Simulation summary

- tetragonal Pb5SSe4 (1 1 0) in #139, film thickness 12.1 Å: RPBE (remark: doubtful: it includes the strain energy of another functional's geometry) γ_surf 0.0 J m-2
- monoclinic NbTi3Si3Ge in #6, neutral H interstitial (H_i), supercell of 32 atoms: PBE density of states within about 0.4 eV of the Fermi energy 0.539 states/eV per atom
- orthorhombic ZnBi (0 0 1) in #61, film thickness 4.1 Å: r2SCAN calculated energy gap 0.7 eV
- monoclinic NiAl2 (1 0 0) in #12, film thickness 6.3 Å: PBEsol γ_surf 1.6 J m-2
- orthorhombic Ru2PSb (0 1 0) in #31, film thickness 19.4 Å: r²SCAN+SOC work function Φ 4.5 eV
- monoclinic In6P2As3Sb in #8: PBEsol+D3 ΔEf -0.2 eV per atom
- tetragonal SnSiO4 (1 0 0) in #82, film thickness 7.9 Å: PBEsol γ_surf 0.4 J m-2
- tetragonal Ba2ZrSnO6 in #123, neutral missing O atom (VO) (next to 2 Zr), supercell of 30 atoms: PBE average outward breathing displacement of the defect's nearest neighbours 0.025 Å, displacement d_max of the most displaced host atom 0.053 Å
- TaNb4N5 in P-6m2, C substituting for N (site 1 of 3), 1 in 20: PBEsol a 2.936 Å, lattice parameter c 14.28 Å, mean distance between the dopant and its 6 nearest neighbours 2.213 Å, volumetric strain based on volume per atom 0.196 %
- trigonal CdZnTe2 in #156, As substituting for Te (AsTe) (next to 3 Cd and 1 Zn), x_As = 25%: LDA calculated HOMO-LUMO energy gap ΔEHL 0.000 eV
- tetragonal B2PN in #115: PBEsol cell volume per atom 9 Å³ per atom
- monoclinic Ti3CN2 in #12, Hf substituting for Ti (HfTi) (site 1 of 2), 1 in every 15 substituted: PET-OMat-S (machine-learned potential) substitution energy 0.1 eV
- zincblende InSb (1 1 0), film thickness 11.7 Å: PBE ionization potential (IP) 4.5 eV; vs observed: ionisation energy 4.77 eV (single crystal, (110) face, 300 K, p-type, 5e14 cm-3, photoelectric emission)
- rhombohedral CdZnO2 (11-20) in #160, film thickness 6.7 Å: PET-OMat-S (machine-learned potential) γ_surf 0.6 J m-2
- tetragonal Ti2HfCN2 in #139: r2SCAN density of states within about 0.2 eV of the Fermi energy 0.355 states/eV per atom
- hexagonal TiMoN2 (11-20) in #187, film thickness 8.5 Å: PBEsol average nearest-neighbor distance 2.062 Å, slab thickness d between the centres of the outermost atoms 7.020 Å, minimum distance between any two atoms 1.968 Å
- hexagonal Sr3CrN3 in #176: PBE cell volume per atom 20 Å³ per atom
- HfCoB in P-62m: PW91 (remark: doubtful: it includes the strain energy of another functional's geometry) ΔEf -0.6 eV per atom
- cubic AuBe (0 0 1) in #198, film thickness 11.6 Å: PBEsol work function Φ 4.8 eV
- defect chalcopyrite CdAl2Te4 in I-4: PBEsol calculated energy gap 1.7 eV
- Ca2CuO2Br2, neutral missing Ca atom (VCa) in a sheet, supercell of 28 atoms: PBEsol distance between the outermost atomic planes 5.770 Å, average outward breathing displacement of the defect's nearest neighbours 0.191 Å, displacement d_max of the most displaced host atom 0.222 Å
- InSbSe3 in R3m, sheet, 1 layer: LDA me* 0.14 m_0
- monoclinic RbAgHfTe3 (0 1 0) in #11, film thickness 6.2 Å: PBEsol γ_surf 0.5 J m-2
- Sb3In2GaSe6Te3, ultrathin sheet: PBEsol (remark: doubtful) conduction band minimum below the vacuum level 4.2 eV